Task: estimate the PBEsol result for Ca₂O₄Pb (space group I4/mmm).
Answer: lowest optical phonon at the zone centre (negative if imaginary) -142.2 cm⁻¹, mean electronic relative permittivity 4.606 and long-wavelength refractive index (mean over directions) 2.146

Q: What does r2SCAN give for Ni₇Ti (space group P6̄m2) (remark: doubtful)?
A: The lowest optical phonon at the zone centre (negative if imaginary) is 135.2 cm⁻¹.

Q: What does vdW-DF2 give for HfSeBr2 (space group R3m)?
A: The lowest optical phonon at the zone centre (negative if imaginary) is 76.20 cm⁻¹.

Task: estimate the MACE-MPA-0 (machine-learned potential) result for Cd₃SeSnTe₃ (space group R3m).
Answer: lowest optical phonon at the zone centre (negative if imaginary) 16.46 cm⁻¹

Q: What does MACE-MPA-0 (machine-learned potential) give for Au₂KP (space group I4̄2d) (remark: doubtful)?
A: The lowest optical phonon at the zone centre (negative if imaginary) is 20.66 cm⁻¹.

Q: What does MACE-MPA-0 (machine-learned potential) give for AuIrS₄ (space group P2/m)?
A: The lowest optical phonon at the zone centre (negative if imaginary) is 64.13 cm⁻¹.

Q: What does PBEsol give for ZrAl2N (space group Cmmm)?
A: The lowest optical phonon at the zone centre (negative if imaginary) is 191.6 cm⁻¹.

Q: What does PBEsol give for LaMg₅ (space group F4̄3m)?
A: The lowest optical phonon at the zone centre (negative if imaginary) is 113.9 cm⁻¹.